We ran r²SCAN+rVV10 on Rb2HfAs2 [Ibam] and found that its D_calc is 4.65 g/cm3 and its cohesive energy of the solid is 3.72 eV/atom.
We ran r2SCAN meta-GGA on MgNH [P4/nmm] and found that its D_calc is 1.92 g/cm3, its decomposition energy ΔEd (compound minus competing phases) is 27 meV per atom and its cohesive energy of the solid is 3.66 eV/atom.
We ran r²SCAN+rVV10 on Cs2GeOSe2 [C2/m] and found that its D_calc is 4.28 g/cm3, its decomposition energy ΔEd (compound minus competing phases) is 25 meV per atom and its cohesive energy of the solid is 3.69 eV/atom.
When NbS2Br2 [C2/m] is calculated with r²SCAN+D4, the D_calc is 4.25 g/cm3 and the decomposition energy ΔEd (compound minus competing phases) is -47 meV per atom.
When AlAsO4 [I-4] is calculated with r2SCAN meta-GGA, the D_calc is 2.80 g/cm3. Experiment gives AlAsO4 (trigonal, P3121) a density of 3.25 g/cm³ (298 K).
We ran r2SCAN meta-GGA on In2PO2N [Cmc2_1] and found that its D_calc is 5.07 g/cm3 and its cohesive energy of the solid is 4.31 eV/atom.
When KSbO3 [R-3] is calculated with r2SCAN meta-GGA, the D_calc is 4.51 g/cm3, the decomposition energy ΔEd (compound minus competing phases) is 6 meV per atom and the cohesive energy of the solid is 4.16 eV/atom.
When As2O2S [Pmn2_1] is calculated with r²SCAN+rVV10, the D_calc is 3.81 g/cm3, the decomposition energy ΔEd (compound minus competing phases) is 59 meV per atom and the cohesive energy of the solid is 3.84 eV/atom.
When Sr2Ca3Ge3 [Fmmm] is calculated with r2SCAN meta-GGA, the D_calc is 3.59 g/cm3, the cohesive energy of the solid is 3.38 eV/atom and the N(EF) is 0.164 per eV per atom.
When CaPd2CuAs [P4/nmm] is calculated with r²SCAN+rVV10, the D_calc is 7.40 g/cm3, the decomposition energy ΔEd (compound minus competing phases) is 41 meV per atom, the cohesive energy of the solid is 4.32 eV/atom and the N(EF) is 0.34 per eV per atom.
We ran r2SCAN meta-GGA on CsNdNb2O7 [Pmc2_1] and found that its D_calc is 5.66 g/cm3 and its decomposition energy ΔEd (compound minus competing phases) is 13 meV per atom.
When AgGa4 [P4/mmm] is calculated with r²SCAN+rVV10, the D_calc is 6.74 g/cm3, the cohesive energy of the solid is 2.94 eV/atom and the N(EF) is 0.376 per eV per atom.